Computed values

formula	symmetry	system	theory	result
FeSbO₄	Cmmm, orthorhombic	temperature: 300, grain: 20	r2SCAN+U	share of the heat-carrying phonons' scattering that is by four-phonon collisions at 300 K by the Boltzmann equation in r2SCAN+U 3.9 %; free path beyond which half of the heat is carried at 300 K by the Boltzmann equation in r2SCAN+U 60.4 nm
NiCr₂O₇	P6₃/m, hexagonal	temperature: 300	r2SCAN+U	share of the heat-carrying phonons' scattering that is by four-phonon collisions at 300 K by the Boltzmann equation in r2SCAN+U 31.4 %; free path beyond which half of the heat is carried at 300 K by the Boltzmann equation in r2SCAN+U 17.0 nm
O'3-NaNiO2	C2/m	temperature: 300	r2SCAN+U	share of the heat-carrying phonons' scattering that is by four-phonon collisions at 300 K by the Boltzmann equation in r2SCAN+U 8.0 %; free path beyond which half of the heat is carried at 300 K by the Boltzmann equation in r2SCAN+U 18.6 nm
Fe₅F₁₈	P-31m, trigonal	temperature: 300	r2SCAN+U	share of the heat-carrying phonons' scattering that is by four-phonon collisions at 300 K by the Boltzmann equation in r2SCAN+U 15.4 %; free path beyond which half of the heat is carried at 300 K by the Boltzmann equation in r2SCAN+U 31.0 nm
Na₂PbNiO₄	P4₁22, tetragonal	temperature: 300	r2SCAN+U	share of the heat-carrying phonons' scattering that is by four-phonon collisions at 300 K by the Boltzmann equation in r2SCAN+U 3.5 %; free path beyond which half of the heat is carried at 300 K by the Boltzmann equation in r2SCAN+U 75.5 nm
Na4NiO3	Cc	temperature: 300	r2SCAN+U	share of the heat-carrying phonons' scattering that is by four-phonon collisions at 300 K by the Boltzmann equation in r2SCAN+U 29.0 %; free path beyond which half of the heat is carried at 300 K by the Boltzmann equation in r2SCAN+U 3.8 nm
MgV₂O₅	Cmcm, orthorhombic	temperature: 300	r2SCAN+U	share of the heat-carrying phonons' scattering that is by four-phonon collisions at 300 K by the Boltzmann equation in r2SCAN+U 18.6 %; free path beyond which half of the heat is carried at 300 K by the Boltzmann equation in r2SCAN+U 36.3 nm
BaCu₃O₄	Cmmm, orthorhombic	temperature: 300	r2SCAN+U	share of the heat-carrying phonons' scattering that is by four-phonon collisions at 300 K by the Boltzmann equation in r2SCAN+U 8.5 %; free path beyond which half of the heat is carried at 300 K by the Boltzmann equation in r2SCAN+U 9.2 nm
RaCr₂VO₆	Cmc2₁, orthorhombic	temperature: 300	r2SCAN+U	share of the heat-carrying phonons' scattering that is by four-phonon collisions at 300 K by the Boltzmann equation in r2SCAN+U 5.3 %; free path beyond which half of the heat is carried at 300 K by the Boltzmann equation in r2SCAN+U 16.8 nm
MnInAsO₆	P312, trigonal	temperature: 300	r2SCAN+U	share of the heat-carrying phonons' scattering that is by four-phonon collisions at 300 K by the Boltzmann equation in r2SCAN+U 3.5 %; free path beyond which half of the heat is carried at 300 K by the Boltzmann equation in r2SCAN+U 75.9 nm
galaxite (MnAl₂O₄)	-	temperature: 300	r2SCAN+U	share of the heat-carrying phonons' scattering that is by four-phonon collisions at 300 K by the Boltzmann equation in r2SCAN+U 2.8 %; free path beyond which half of the heat is carried at 300 K by the Boltzmann equation in r2SCAN+U 57.2 nm
Ba₃Cu₂₆O₁₆	C222, orthorhombic	temperature: 300	r2SCAN+U	share of the heat-carrying phonons' scattering that is by four-phonon collisions at 300 K by the Boltzmann equation in r2SCAN+U 21.7 %; free path beyond which half of the heat is carried at 300 K by the Boltzmann equation in r2SCAN+U 8.5 nm
TaMoO₄	I4₁md, tetragonal	temperature: 300	r2SCAN+U	share of the heat-carrying phonons' scattering that is by four-phonon collisions at 300 K by the Boltzmann equation in r2SCAN+U 4.6 %; free path beyond which half of the heat is carried at 300 K by the Boltzmann equation in r2SCAN+U 79.2 nm
ScMo(BO3)2	R-3	temperature: 300	r2SCAN+U	share of the heat-carrying phonons' scattering that is by four-phonon collisions at 300 K by the Boltzmann equation in r2SCAN+U 3.4 %; free path beyond which half of the heat is carried at 300 K by the Boltzmann equation in r2SCAN+U 58.9 nm
CuPd₄O₅	Ama2, orthorhombic	temperature: 300	r2SCAN+U	share of the heat-carrying phonons' scattering that is by four-phonon collisions at 300 K by the Boltzmann equation in r2SCAN+U 9.0 %; free path beyond which half of the heat is carried at 300 K by the Boltzmann equation in r2SCAN+U 148.4 nm; rise in the lattice thermal conductivity in r2SCAN+U at 300 K with one isotope of each element 8.5 %
Ag₂TiO₃	P6₃, hexagonal	-	r2SCAN+U	share of the heat-carrying phonons' scattering that is by four-phonon collisions at 300 K by the Boltzmann equation in r2SCAN+U 14.2 %
WMo₂O₆	P-31m, trigonal	temperature: 300	r2SCAN+U	share of the heat-carrying phonons' scattering that is by four-phonon collisions at 300 K by the Boltzmann equation in r2SCAN+U 2.1 %; free path beyond which half of the heat is carried at 300 K by the Boltzmann equation in r2SCAN+U 111.0 nm
NaFePdO4	P2/m	temperature: 300	r2SCAN+U	share of the heat-carrying phonons' scattering that is by four-phonon collisions at 300 K by the Boltzmann equation in r2SCAN+U 8.6 %; free path beyond which half of the heat is carried at 300 K by the Boltzmann equation in r2SCAN+U 31.6 nm
VSiO3	R-3	temperature: 300	r2SCAN+U	share of the heat-carrying phonons' scattering that is by four-phonon collisions at 300 K by the Boltzmann equation in r2SCAN+U 1.6 %; free path beyond which half of the heat is carried at 300 K by the Boltzmann equation in r2SCAN+U 77.9 nm
AlMo(BO₃)₂	R-3, rhombohedral	temperature: 300	r2SCAN+U	share of the heat-carrying phonons' scattering that is by four-phonon collisions at 300 K by the Boltzmann equation in r2SCAN+U 2.0 %; free path beyond which half of the heat is carried at 300 K by the Boltzmann equation in r2SCAN+U 94.4 nm
Ag₂BiNi₂V₃O₁₂	I4₁/acd, tetragonal	temperature: 300	r2SCAN+U	share of the heat-carrying phonons' scattering that is by four-phonon collisions at 300 K by the Boltzmann equation in r2SCAN+U 17.0 %; free path beyond which half of the heat is carried at 300 K by the Boltzmann equation in r2SCAN+U 1.4 nm
trirutile Ta₂VO₆	-	temperature: 300	r2SCAN+U	share of the heat-carrying phonons' scattering that is by four-phonon collisions at 300 K by the Boltzmann equation in r2SCAN+U 12.0 %; free path beyond which half of the heat is carried at 300 K by the Boltzmann equation in r2SCAN+U 43.2 nm
Ca2Tm2Cu5O10	P21/c	temperature: 300	r2SCAN+U	share of the heat-carrying phonons' scattering that is by four-phonon collisions at 300 K by the Boltzmann equation in r2SCAN+U 10.4 %; free path beyond which half of the heat is carried at 300 K by the Boltzmann equation in r2SCAN+U 23.3 nm
La₂VO₅	Pnma, orthorhombic	temperature: 300	r2SCAN+U	share of the heat-carrying phonons' scattering that is by four-phonon collisions at 300 K by the Boltzmann equation in r2SCAN+U 13.1 %; free path beyond which half of the heat is carried at 300 K by the Boltzmann equation in r2SCAN+U 34.8 nm
infinite-layer SrFeO₂	-	temperature: 300	r2SCAN+U	share of the heat-carrying phonons' scattering that is by four-phonon collisions at 300 K by the Boltzmann equation in r2SCAN+U 8.3 %; free path beyond which half of the heat is carried at 300 K by the Boltzmann equation in r2SCAN+U 9.9 nm
MoOF₂	Cmcm, orthorhombic	temperature: 300	r2SCAN+U+rVV10	share of the heat-carrying phonons' scattering that is by four-phonon collisions at 300 K by the Boltzmann equation in r2SCAN+U 18.5 %; free path beyond which half of the heat is carried at 300 K by the Boltzmann equation in r2SCAN+U 8.6 nm
Mg₄VO₅	I4/mmm, tetragonal	temperature: 300	r2SCAN+U	share of the heat-carrying phonons' scattering that is by four-phonon collisions at 300 K by the Boltzmann equation in r2SCAN+U 7.6 %; free path beyond which half of the heat is carried at 300 K by the Boltzmann equation in r2SCAN+U 36.4 nm; rise in the lattice thermal conductivity in r2SCAN+U at 300 K with one isotope of each element 5.7 %
Mo2O3	R-3c	temperature: 300	r2SCAN+U	share of the heat-carrying phonons' scattering that is by four-phonon collisions at 300 K by the Boltzmann equation in r2SCAN+U 2.3 %; free path beyond which half of the heat is carried at 300 K by the Boltzmann equation in r2SCAN+U 103.7 nm
Cu₂SiO₄	I4₁/amd, tetragonal	temperature: 300	r2SCAN+U	share of the heat-carrying phonons' scattering that is by four-phonon collisions at 300 K by the Boltzmann equation in r2SCAN+U 8.2 %; free path beyond which half of the heat is carried at 300 K by the Boltzmann equation in r2SCAN+U 50.9 nm; rise in the lattice thermal conductivity in r2SCAN+U at 300 K with one isotope of each element 1.8 %
Ni₆SiO₈	Fm-3m, cubic	temperature: 300	r2SCAN+U	share of the heat-carrying phonons' scattering that is by four-phonon collisions at 300 K by the Boltzmann equation in r2SCAN+U 3.0 %; free path beyond which half of the heat is carried at 300 K by the Boltzmann equation in r2SCAN+U 97.6 nm
Cs4KNiO4	P21/c	temperature: 300	r2SCAN+U	share of the heat-carrying phonons' scattering that is by four-phonon collisions at 300 K by the Boltzmann equation in r2SCAN+U 14.0 %; free path beyond which half of the heat is carried at 300 K by the Boltzmann equation in r2SCAN+U 4.6 nm
MgMnO₂	R-3m, rhombohedral	temperature: 300, grain: 20	r2SCAN+U	share of the heat-carrying phonons' scattering that is by four-phonon collisions at 300 K by the Boltzmann equation in r2SCAN+U 9.3 %; free path beyond which half of the heat is carried at 300 K by the Boltzmann equation in r2SCAN+U 24.6 nm